unsupported 6-cation-layer (111) slab cleaved from ferroelectric o-HfO2 (Pca21), polar axis c, 1×2 cell, with 2 × (OH⁻ added on the positive face and H⁺ added on the negative face), doped with 2 La for Hf and 1 O vacancy per 90 Å² cell, dopants in the outermost cation layer at the polarization's negative face; LDA on r²SCAN+rVV10 geometries (remark: not checked against measurements; includes a lasting rearrangement of the host; sensitive to the arrangement of H); change on doping in the vacuum-level step (polarization's positive face minus polarization's negative face) 0.59 eV